Computed values

r2SCAN predicts that Ca5Mg3 [I4/mcm, #140] has an orbital-resolved DOS at EF for Ca 3d (eV⁻¹ per Ca atom) of 0.80.
r2SCAN+rVV10 gives Y3AsTe3 [P63/m, #176] an in-plane (ab) hole effective mass of 0.51 m0 and a hole mass parallel to the c-axis of 0.092 m0.
r2SCAN predicts that La2Cu4ZnSi3 [P-4m2, #115] has a density of states at the Fermi energy of 0.39 per eV per atom.
r2SCAN predicts that HfRh5As [P4/mmm, #123] has an absorption cross section per particle volume (C_abs/V) for a small sphere immersed in water, 400 to 700 nm of 11 μm²/μm³ and an absorption cross section per particle volume (C_abs/V) for a small sphere immersed in water, 700 to 1350 nm of 5.2 μm²/μm³.